Bi₂GdO₄Cl [P4/mmm] by r2SCAN and PBEsol -> maximum polar-mode LO frequency ωLO 523 cm-1
Cu2GaAlTe4 [I-4] by r2SCAN and r2SCAN+rVV10 -> maximum polar-mode LO frequency ωLO 318 cm-1
BaCuTe2O7 [Ama2] by r2SCAN and HSE06 -> maximum polar-mode LO frequency ωLO 787 cm-1
CuSbS₃ [R-3] by r2SCAN and r2SCAN+rVV10 -> maximum polar-mode LO frequency ωLO 337 cm-1
In₅S₅Cl [P2₁/m] by r2SCAN -> maximum polar-mode LO frequency ωLO 333 cm-1
In₅As₃S₃ [Pmm2] by r2SCAN and r2SCAN+rVV10 -> maximum polar-mode LO frequency ωLO 378 cm-1
Sc2CrVO6 [R3] by PBEsol+U -> maximum polar-mode LO frequency ωLO 697 cm-1
Mo₂TaO₈ [Cm] by r2SCAN+U and HSE06 -> maximum polar-mode LO frequency ωLO 1030 cm-1